First-principles data

DD-PBE0 on HSE06 geometries predicts that Ag replacing Sn (AgSn) in rutile tin dioxide (charge -1, spin 1, about D2h symmetry, nucleus: Sn with 6 O at 2.02 to 2.08 Å, 3.19 Å from the atom with the most spin, mean of 2 alike) (remark: the isotropic part lacks core polarization) has an isotropic component of the tin-119 hyperfine tensor of 103 MHz and a ¹¹⁹Sn dipolar hyperfine coupling T (A∥ = a_iso + 2T) of -2.08 MHz.

PBEsol on HSE06 geometries gives the Mg–Sn complex (MgC–SnC) in diamond (carbon) (charge +2, spin 1, about C3v symmetry, nucleus: Sn with 6 C at 2.01 to 2.29 Å and 1 Mg at 2.25 Å, part of the defect, 2.01 Å from the atom with the most spin) (remark: probably depends on the cell's size; the isotropic part lacks core polarization) an isotropic component of the tin-119 hyperfine tensor of 367 MHz and a ¹¹⁹Sn dipolar hyperfine coupling T (A∥ = a_iso + 2T) of 15.7 MHz.

r2SCAN on HSE06 geometries predicts that the Sn–vacancy complex (SnGe–VSi) in zinc-blende SiGe (an ordered alloy, charge -1, spin 1/2, about Cs symmetry, nucleus: Sn with 3 Si at 2.73 Å and 3 Ge at 2.94 to 3.02 Å, part of the defect, 3.02 Å from the atom with the most spin) (remark: sensitive to the k-mesh; rough, as it's sensitive to the k-mesh; the isotropic part lacks core polarization) has an isotropic component of the tin-119 hyperfine tensor of 180 MHz and a ¹¹⁹Sn dipolar hyperfine coupling T (A∥ = a_iso + 2T) of -23.3 MHz.